## Ni2AuZn(1 0 0) slab [Pmmn, orthorhombic], 6.4 Å film
r2SCAN results
surface energy: 1.51 J/m²

## KZrSe2F(0 1 0) slab [P21/m, monoclinic], 7.7 Å film
r2SCAN+SOC results
remark: doubtful: it includes the strain energy of another functional's geometry
surface energy: 0.47 J/m²

## WMo3Ru4(11-20) slab [P-6m2, hexagonal], 5.5 Å film
r2SCAN results
surface energy: 2.84 J/m²

## MoCoP(1 0 0) slab [Pnma, orthorhombic], 8.6 Å film
SevenNet-l3i5 (machine-learned potential) results
surface energy: 2.39 J/m²

## IrGa2O6(1 0 0) slab [Pnnm, orthorhombic], 9.0 Å film
HSEsol+SOC results
remark: doubtful: it includes the strain energy of another functional's geometry
surface energy: 0.79 J/m²

## Zr4NiCu(1 0 0) slab [I422, tetragonal], 13.1 Å film
PBEsol results
surface energy: 1.99 J/m²

## Al5P4Sb(1 0 0) slab [I-4, tetragonal], 13.3 Å film
HISS+SOC results
remark: doubtful: it includes the strain energy of another functional's geometry
surface energy: 1.55 J/m²

## Ga2SnTe(1 1 0) slab [I-42d, tetragonal], 8.7 Å film
PBEsol results
surface energy: 0.49 J/m²

## Y3PtGa3Sn2 [P-62m], (10-10) surface, 12.5 Å film
optB88-vdW results
remark: doubtful: it includes the strain energy of another functional's geometry
surface energy: 0.76 J/m²

## NbP2 (niobium diphosphide) [C2/m, monoclinic], (1 1 0) surface, 12.0 Å film
r2SCAN results
surface energy: 1.60 J/m²

## MnFe2Ni3(1 0 0) slab [C2/m, monoclinic], 11.1 Å film
PET-OMat-S (machine-learned potential) results
surface energy: 2.42 J/m²

## Hf3NbN4(11-20) slab [R-3m, rhombohedral], 6.3 Å film
PBEsol results
surface energy: 2.86 J/m²